Task: estimate the r²SCAN result for Y2AuAl6Si4 [R-3m, No. 166].
Answer: real part ε_1 of the complex permittivity for 633 nm light 7.7 and absorptive part ε_2 of the complex permittivity for 633 nm light 21

Q: What does r²SCAN give for ordered Hf0.5Zr0.5Sb0.5P0.5 [P-3m1, No. 164]?
A: The real part ε_1 of the complex permittivity for 633 nm light is 4.5 and the absorptive part ε_2 of the complex permittivity for 633 nm light is 15.

Q: What does r²SCAN give for Zr3GaN [Cmcm, No. 63]?
A: The real part ε_1 of the complex permittivity for 633 nm light is 3.1 and the absorptive part ε_2 of the complex permittivity for 633 nm light is 18.

Task: estimate the r²SCAN result for Sc6Rh5Sn [Immm, No. 71].
Answer: real part ε_1 of the complex permittivity for 633 nm light -3.2 and absorptive part ε_2 of the complex permittivity for 633 nm light 7.4